Computed values

At the HSE06 level, S on O's site next to interstitial H in monoclinic HfO2 [P21/c] (charge 0, spin 1/2, on the O site with 3 Hf at a mean 2.08 Å, about C1 symmetry, nucleus: O with 3 Hf at 2.05 to 2.13 Å and 1 H at 2.20 Å, 2.2 Å from the atom with the most spin) (remark: this charge is never the stable one) shows a net p spin on the atom (in its PAW sphere) of 0.033 electrons.
At the HSE06 level, the Si–Ge complex (Si(Zr)–Ge(Zr)) in monoclinic zirconium oxide (charge -1, spin 1/2, about C1 symmetry, nucleus: O with 3 Zr at 2.15 to 2.29 Å and 1 Ge at 2.36 Å, 2.36 Å from the atom with the most spin) (remark: this charge is never the stable one) shows a net p spin on the atom (in its PAW sphere) of 0.071 electrons.
At the HSE06 level, B on Mg's site next to a vacancy of Mg in MgO [Fm-3m] (charge 0, spin 1/2, about Cs symmetry, nucleus: O with 6 Mg at 2.08 to 2.14 Å, 2.95 Å from the atom with the most spin, mean of 2 alike) (remark: HSE06, which gave the structure, may spread the hole too far) shows a net p spin on the atom (in its PAW sphere) of 0.028 electrons.
According to HSE06, the H–Hf complex (H(i)–Hf(Al)) in AlN (aluminium nitride) (charge +1, spin 1/2, about Cs symmetry, nucleus: N with 4 Al at 1.90 to 1.92 Å and 1 H at 2.05 Å, 2.05 Å from the atom with the most spin, mean of 2 alike) (remark: this charge is never the stable one) has a net p spin on the atom (in its PAW sphere) of 0.058 electrons.